Calculated properties

RbNaCrO4 (P31c) | HSE06 with independent particles, at long wavelengths | long-wave birefringence by independent particles on HSE06's bands: 0.008 | long-wave refractive index by independent particles on HSE06's bands: 1.73